Simulation summary

Calculations on an isolated sheet of W2Se3Te (uniaxial strain of +1.5% in the sheet plane, transverse to the shortest primitive vector) with GGA-PBE (remark: doubtful: the k-points may have missed a band edge, or a crossing of bands) yield a reciprocal of the direction-averaged inverse hole effective mass of 0.450 m_e.
Calculations on the magnesium thallium aluminum chloride Mg2TlAlCl8 (#65) with GGA-PBEsol (remark: doubtful) yield a reciprocal of the direction-averaged inverse hole effective mass of 0.812 m_e.